W(110) (clean surface), Mo(C6H6)2 adsorbed on a full inhibitor layer of acetylacetone (enol) (bound by Hacac → C5H7O2* + ½ H2; 2.7 per nm²), less one molecule per cell,, in-plane cell area 1.48 nm² / r2SCAN+rVV10 / shortest distance from the molecule's C to the surface's W: 2.22 Å / vertical distance of the precursor's Mo above the undisturbed layer's highest heavy atom: 0.8 Å / net Bader charge on the adsorbed molecule: -1.05 e
organosilicate glass (SiCOH) with one methyl group to three Si (modelled as Si30C10O55H30), reaction Si-CH3 + HCl → Si-Cl + CH4 of one molecule with one Si-CH3 bond, at one 1.83 Å bond picked as typical, with the attacked Si bonded to 3 O and 1 C, and the leaving C to 3 H and 1 Si at angles of 110°, 110° and 112° to the bond / transition-state theory on r2SCAN+rVV10 (remark: not checked against measurements; the glass is a bond-switching model; no tunnelling or back reaction) / log10 of the pre-exponential factor in s⁻¹ at 900 °C, including the zero-point contribution: 12.8
the first transition state in the aqueous cleavage of the Si-Si bond of SiH(SiH3)(OH)-SiH3 (a cluster model of silicon) by water (helped by H3PO4), 3 further explicit waters, etchant at 1 mol/L, associative path; at this point: Si-O forms and H transfer / ωB97M-V/SMD//B3LYP-D4 / bond order (Wiberg) of the Si–Si linkage to the departing fragment: 0.94 / q_IAO(central Si): 0.81 e / partial charge on the leaving silicon from intrinsic atomic orbital analysis: 0.31 e / WBI of the forming Si–O bond: 0.33
interstitial F in amorphous Ga2O3, at a site where it rests at charge -1 as a fluoride ion, with F bonded to Ga at 1.95 Å, Ga at 2.00 Å, Fermi level at the conduction band minimum, against ½F2 / HISS (remark: a learned potential made the glass; not checked against measurements; one site in one model; includes a lasting rearrangement of the glass) / E_f (q = -1): -4.17 eV
bare bixbyite In2O3(111), reaction InCl3(CO)2* + 3 H* (on O) → In vacancy holding 3 H + InCl3(CO)2(g) at a top In atom (originally bonded to 5 O), 1.78 nm² cell / rev-vdW-DF2//r2SCAN+rVV10 (remark: not checked against measurements; a state may be metastable) / energy cost of releasing the etch product from the surface into the gas phase: 2.03 eV
O vacancy near the interface of amorphous Al2O3 on the (001) surface of bixbyite In2O3, 0.0 Å into the bixbyite In2O3 from interface 1, at a site bonded to 1 Al + 2 In / HISS (remark: one site in one model; not converged with the cell's size; the same calculation in HSE06 missed its lab check) / ε(+2/0) relative to the valence band maximum of bixbyite In2O3: 2.91 eV
isolated system of one neutral indium atom and one neutral barium atom, lowest electronic state found, classical scattering, repulsive part of the potential, vs. center-of-mass energy / scalar-relativistic CCSD(T) (remark: not checked against measurements) / momentum transfer cross-section σmt at a collision energy of 100 eV: 5.97 Å² / momentum transfer cross-section σmt at a collision energy of 300 eV: 3.73 Å² / momentum transfer cross-section σmt at a collision energy of 1000 eV: 2.11 Å² / momentum transfer cross-section σmt at a collision energy of 3000 eV: 1.13 Å²
the gas-phase silylation SiH3N(CH3)2 + SiH2Cl2 → CH3N(CH3)SiH2SiHCl2 + H2 / transition-state theory with Eckart tunneling on PBE0-D3(BJ)//ωB97X-D3(BJ) (remark: not checked against measurements) / decadic logarithm of the reaction rate constant in cm³ per molecule per second at 100 °C in the high-pressure limit: -41.7 / decadic logarithm of the reaction rate constant in cm³ per molecule per second at 200 °C in the high-pressure limit: -36.2 / decadic logarithm of the reaction rate constant in cm³ per molecule per second at 300 °C in the high-pressure limit: -32.5 / decadic logarithm of the reaction rate constant in cm³ per molecule per second at 400 °C in the high-pressure limit: -29.9
one Sn atom on a free-standing pristine WSe2 monolayer with the trigonal prismatic 1H structure, at its landing site / r2SCAN+rVV10 / Bader charge of Sn: 0.17 e / local magnetic moment on the Sn atom from Hirshfeld partitioning: 1.46 μB / total magnetization: 2 μB / shortest Sn–Se interatomic distance: 2.70 Å
4H-SiC (space group P6_3mc, No. 186), Si vacancy defect next to Mg at the Si position, 4H polytype, charge +1, spin 3/2, on the quasi-cubic site of Si and the quasi-cubic site of Si, about C1 symmetry, nucleus: C with 4 Si at 1.88 to 1.90 Å, 2.94 Å from the atom with the most spin / r2SCAN on HSE06 geometries (remark: a state with opposed spins is lower; the ground state is unsure; in a test radical the isotropic part was over 25% off the all-electron value) / isotropic ¹³C hyperfine coupling constant: 11.1 MHz / b(¹³C) (where A∥ = a + 2b): 2.99 MHz
a-InGaZnO4 (low density, 5.53 g/cc), O atom (bonded to 2 In and 1 Ga; 2.03 Å from the defect) at interstitial H (charge -1; as a hydroxyl; nearest metals In at 2.6 Å, Ga at 2.6 Å, Ga at 3.1 Å, In at 3.3 Å and Ga at 3.4 Å) / HSE06 on r2SCAN geometries (remark: such values missed their lab check; a learned potential made the glass; metals trap two of the electrons, and in HSE06 such forms are almost never as stable as charge +1) / NQCC C_Q for ¹⁷O: -3.36 MHz
amorphous In-Ga-Zn oxide (In:Ga:Zn = 5:1:3), In atom (neighbours O at 2.09, 2.22, 2.24, 2.30 and 2.45 Å; H at 1.79 Å; nearest metal In at 3.11 Å; 1.79 Å from the defect) at an O vacancy holding two H (charge 0; as two H on metals; the missing O was bonded to 3 In and 1 Zn; nearest metals In at 2.0 Å, In at 2.5 Å, Zn at 2.5 Å, In at 2.7 Å and In at 2.8 Å) / LAK ΔSCF on r2SCAN geometries (remark: not checked against measurements; a learned potential made the glass; includes a lasting rearrangement of the glass) / EB(In 3d) − ⟨EB(In 3d, defect-free film)⟩: 0.09 eV
polar orthorhombic (Pca21) HfO2 with Gd on 6.25% of the cation sites and compensating vacancies on 1.56% of the O sites, (111) film at +1% biaxial strain, one quasi-random Hf30Gd2O63 cell, single domain, axis 1 the long one and 3 along the polarization as counted from fluorite / LDA (remark: not checked against measurements) / elastic stiffness constant C44: 86 GPa / elastic stiffness constant C55: 81 GPa / elastic stiffness constant C66: 119 GPa
oxygen-deficient Al-doped rutile TiO2 (2 Ti-site Al and 1 O vacancy in 8 f.u.), lowest-energy configuration found, (101) film under +2% biaxial strain, space group P1, ideal rutile axes, single domain, 0 K, constant strain / LDA (remark: the same calculation in r2SCAN+rVV10 missed its lab check; undoped rutile TiO2 comes out much too soft) / effective out-of-plane k value over ±1 MV/cm: 61.5 / change in out-of-plane polarization from 0 to 1 MV/cm, for the stiffer sign of the field: 5.26 μC/cm2 / out-of-plane Wst at 1 MV/cm (stiffer field polarity): 2.57 J/cm³
cubic Sc2O3 (space group Ia-3), interstitial As / r2SCAN (remark: the guest may have taken a host atom's site) / nearest-neighbour distance dNN of As (neighbour: Sc), charge -3: 2.35 Å
gaseous SnH(OH)3, name: hydridotrihydroxotin / binary-encounter-Bethe (BEB) theory on Hartree-Fock orbitals with an ωB97M-V threshold (remark: not checked against measurements) / total cross section for ionization by electron impact at 100 eV: 8.63 Å² / total cross section for ionization by electron impact at 200 eV: 7.25 Å² / total cross section for ionization by electron impact at 500 eV: 4.45 Å² / total cross section for ionization by electron impact at 1000 eV: 2.75 Å²
1T-HfS2 (space group P-3m1), interstitial Cu, with the pure elements as reservoirs / r2SCAN+rVV10 with HSE06 band edges (remark: a lower state may be missing; not checked against measurements) / formation energy (EF = Eg/2): -0.26 eV / equilibrium charge state for a mid-gap Fermi level: 1 e
porous organosilicate glass (SiCOH) with two methyl groups to three Si (modelled as Si27C18O45H54), reaction Si-O + HBr → Si-Br + H-O of one molecule with one Si-O bond, at one 1.62 Å bond picked as typical, with the attacked Si bonded to 3 O and 1 C, and the leaving O to 2 Si at an angle of 141° to the bond, in the product / r2SCAN+rVV10 (remark: the glass is a bond-switching model) / net Bader charge of the silicon atom under attack: 3.01 e / leaving O Bader charge: -1.48 e / Bader charge on the Br atom of the molecule: -0.70 e / Bader charge on the transferred H atom: 0.66 e
the aqueous oxidation of the Ge-Ge bond of Ge(GeH3)2F-GeH3 (a cluster model of germanium) by HO2⁻, 3 further explicit waters, etchant at 1 mol/L, multistep oxidation / PBE0-D3(BJ)/SMD//B3LYP-D4 (remark: this method missed its lab check; the change with temperature is unreliable; ωB97M-V's barriers for Ge and SiGe are far above those from measured etch rates) / log10 of the pseudo-first-order Eyring rate constant per bond in s⁻¹ at 80 °C and 1 mol/L etchant: 1.9
Pca2₁ ZrO2 with 6.25% Ti on the cation sites, (111) film with εxx = εyy = +2% in the film plane, one Zr30Ti2O64 SQS supercell, all polar units switched together via the tetragonal phase / r2SCAN+rVV10 (remark: not checked against measurements) / activation barrier for ferroelectric switching: 32.2 meV per formula unit / ΔE between final and initial polarization states, E_final − E_initial, with dopants kept on their original sites: 8.6 meV per formula unit / Psp (half the switching charge along c): 44.7 μC/cm2 / OOP spontaneous polarization: 25.5 μC/cm2
fluorinated α-Al2O3 (0001) surface with an F coverage of 15.3 nm⁻², reaction Al(OCH3)3* → Al vacancy + Al(OCH3)3(g) at a top Al atom (originally bonded to 3 O and 3 F), 1.37 nm² slab cell / ωB97M-V//r2SCAN+rVV10 (remark: not checked against measurements; a state may be metastable) / energy cost of releasing the etch product from the surface into the gas phase: 5.49 eV
gas-phase oxidative addition RhCp(CO) + SiH4 → RhH(SiH3)Cp(CO) / CCSD(T)//ωB97X-D3(BJ) (remark: the same calculation in ωB97M-V missed its lab check on transition metals' reaction enthalpies) / ΔH_rxn at 298 K: -211.6 kJ/mol
H-passivated Si(100)-2×1 (one H on every dimer atom) after H-to-Cl exchange at an areal density of 6.8 nm⁻², recoil ejection of Cl from the surface, single recoil event of 5.111 eV, outermost Cl knocked outward at 0° to the surface normal, 1 Cl-Si bond to the substrate, 1.18 nm² supercell at 0 K / r2SCAN molecular dynamics / restoring force on Cl at 10.13 fs: 2.74 eV/Å / restoring force on Cl at 22.51 fs: 2.40 eV/Å / restoring force on Cl at 38.02 fs: 1.89 eV/Å / restoring force on Cl at 58.61 fs: 1.01 eV/Å / restoring force on Cl at 82.46 fs: 0.36 eV/Å
amorphous Al2O3 on amorphous SiO2, interstitial H (charge -1; 5.4 Å into the amorphous Al2O3 from the interface; nearest its centre are H at 0.0 Å, Al at 1.6 Å and Al at 1.9 Å) in a stack / PBEsol on HSE06 geometries (remark: atoms' shifts narrowly missed their lab check; one small model of the interface; includes a wider rearrangement of the stack; atoms move off their sites) / defect-induced O 1s XPS binding energy shift in the initial-state approximation for the one atom of the higher-valued of 2 types located 3.2 Å from the center of the defect: -0.06 eV / initial-state shift in the 2p binding energy of one aluminum atom caused by the defect centered 3.3 Å away: -0.62 eV / initial-state shift in the 1s binding energy of one oxygen atom caused by the defect centered 3.5 Å away: -0.81 eV / initial-state shift in the 2p binding energy of one aluminum atom caused by the defect centered 3.6 Å away: -0.65 eV
an O vacancy holding two H in amorphous Ga-Zn oxide (Ga:Zn = 1:1), 8 sampled sites that can trap electrons, Fermi level at the conduction band minimum / HSE06 (relaxed in HSE06) (remark: a learned potential made the glass; not checked against measurements) / fraction of sites with stable charge state 0: 62 % / fraction of sites with stable charge state +2: 38 %
Zr2Ni12P7 (space group P-6), r2SCAN structure / r2SCAN with spin–orbit coupling + Boltzmann transport with a constant mean free path (remark: not checked against measurements) / transverse Lorentz-force magnetoresistance Δρ/ρ (mean over three axes, B × MFP = 100 T nm): 2.3 % / transverse Lorentz-force magnetoresistance Δρ/ρ (mean over three axes, B × MFP = 1000 T nm): 65 % / orbital LMR at B × MFP = 100 T nm (mean of three axes): 0.69 % / orbital LMR at B × MFP = 1000 T nm (mean of three axes): 14 %
N2H4 adsorbed on the Pt (111) facet / RPBE//rev-vdW-DF2 (remark: the same calculation in rev-vdW-DF2 missed its lab check) / adsorption energy, with more negative values meaning stronger binding: -0.76 eV / formation energy relative to NH3(g) and H2(g): 1.25 eV
one Cl2 molecule on a freestanding h-BN monolayer with one hydrogen-passivated nanopore (a six-atom hexagon removed, 6 rim atoms, one H per rim atom) / HSE06-D3(BJ) on r2SCAN+rVV10 geometries (remark: r2SCAN+rVV10 missed its lab check on the few such cases measured; the molecule can also react with the sheet) / physical adsorption energy (negative = energetically favorable): -0.220 eV
clean (100) surface of TiN, reaction [C4H9S]* + Zr(NMe2)4 → NMe2* + [C4H9S]Zr(NMe2)3 (Zr(NMe2)4 = tetrakis(dimethylamido)zirconium) at a full inhibitor layer of butanethiol (bound by BuSH → C4H9S* + ½ H2; 5.6 per nm²), less one molecule per cell,, cell footprint 1.78 nm², gas pressure set to 10 Pa / transition-state theory on r2SCAN+rVV10 (remark: not checked against measurements; a higher saddle may lie on the way; from a constrained structure, not a true saddle; its electronic state is in doubt; the reference layer relaxed to a lower form; with estimated vibrations) / activation energy for reaction out of the adsorbed state from the Arrhenius equation at 250 °C: 2.99 eV / log₁₀ of the Arrhenius prefactor for the surface reaction starting from the adsorbed state, in s⁻¹, at 250 °C: 7.4 / decadic logarithm of the rate coefficient in s⁻¹ for reaction out of the adsorbed state at 250 °C: -21.4
gaseous Zn(C2H5)(acac), acac: acetylacetonate / PBE0-D3(BJ) / central Zn to ligand C bond distance: 1.941 Å / shortest Zn-O coordination bond length, central Zn to ligand O: 1.943 Å / r_max(Zn–O) between the central atom and its ligands: 1.953 Å / q(Zn) from IAO population analysis, central atom: 1.33 e / q(Zn) from Bader analysis, central atom: 1.07 e
OH-terminated α-cristobalite SiO2(101) (single silanols, 4.9 nm⁻²), ordered monolayer of the aminosilane C6H17NSi (O-H* + R-SiMe2(NMe2) → O-SiMe2R* + HNMe2, R = ethyl), 2.45 × 10¹⁴ molecules/cm², 2 per cell / r2SCAN+rVV10 on rev-vdW-DF2 geometries (remark: not checked against measurements) / per-molecule reaction energy ΔEr (from the uncoated surface and gaseous reactant, ΔEr < 0 favorable): -1.06 eV
gaseous ZrEt4, name: tetraethylzirconium / binary-encounter-Bethe (BEB) theory on Hartree-Fock orbitals with an ωB97M-V threshold (remark: not checked against measurements; Hartree-Fock's electronic state may differ from DFT's) / electron-impact ionisation rate coefficient for Maxwellian electrons at kT = 2 eV: 1.1e-15 m³/s / electron-impact ionisation rate coefficient for Maxwellian electrons at kT = 3 eV: 7.4e-15 m³/s / electron-impact ionisation rate coefficient for Maxwellian electrons at kT = 5 eV: 4.3e-14 m³/s / electron-impact ionisation rate coefficient for Maxwellian electrons at kT = 10 eV: 2.1e-13 m³/s